1. heavily sulfur-doped SiGe (F-43m, 1.5×10²¹ dopant atoms/cm³ on 6.25% of the silicon sites), ordered alloy at its undoped r2SCAN lattice constants, regularly spaced neutral dopants with local -43m symmetry, without spin-orbit effects: HSE06 on r2SCAN geometries (remark: not checked against measurements; another form is close in energy, and other methods may prefer it; its carriers are neither clearly free nor bound) calculated mean height above the valence band edge of the impurity band in the forbidden gap 0.91 eV, calculated in-gap impurity band minimum (energy above the VBM) 0.44 eV, calculated E_top − E_VBM for the impurity band in the gap 1.21 eV, occupancy of the in-gap impurity band 100 %, percentage sulfur character of the dopant-induced band in the gap 11 %, fraction of the in-gap impurity band localized on the nearest neighbors of S 38 %
2. In2O3 (Ia-3) doped with tellurium to 9.5×10²⁰ cm⁻³ (3.12% of the indium sites), ordered array of neutral impurities, 6 nearest-neighbor O, pure host's r2SCAN lattice, local symmetry 3, spin-orbit coupling neglected: TASK on r2SCAN geometries (remark: not checked against measurements; another form is close in energy, and other methods may prefer it) calculated mean height above the valence band edge of the impurity band in the forbidden gap 1.14 eV, calculated in-gap impurity band minimum (energy above the VBM) 0.99 eV, calculated E_top − E_VBM for the impurity band in the gap 1.18 eV, occupancy of the in-gap impurity band 100 %, percentage tellurium character of the dopant-induced band in the gap 24 %, fraction of the in-gap impurity band localized on the nearest neighbors of Te 60 %
3. SiGe (F-43m) with O on 1.56% of the Ge sites (3.7×10²⁰ cm⁻³), ordered alloy, periodic array of neutral dopants, at the undoped r2SCAN lattice, site symmetry mm2, no spin-orbit coupling: TASK on r2SCAN geometries (remark: not checked against measurements) calculated mean height above the valence band edge of the impurity band in the forbidden gap 0.61 eV, calculated in-gap impurity band minimum (energy above the VBM) 0.41 eV, calculated E_top − E_VBM for the impurity band in the gap 0.84 eV, occupancy of the in-gap impurity band 0.0 %, percentage oxygen character of the dopant-induced band in the gap 1 %, fraction of the in-gap impurity band localized on the nearest neighbors of O 42 %
4. heavily Al-doped diamond (Fd-3m, doping concentration 5.5 × 10²¹ cm⁻³, 3.12% of C lattice sites), regularly spaced neutral dopants, constrained to the pristine r2SCAN cell, no SO coupling: r2SCAN (remark: not checked against measurements; its carriers are neither clearly free nor bound; the valence band edge is ill-defined) calculated mean height above the valence band edge of the impurity band in the forbidden gap 0.21 eV, calculated in-gap impurity band minimum (energy above the VBM) -0.45 eV, calculated E_top − E_VBM for the impurity band in the gap 0.84 eV, occupancy of the in-gap impurity band 59 %, percentage aluminum character of the dopant-induced band in the gap 13 %, fraction of the in-gap impurity band localized on the nearest neighbors of Al 37 %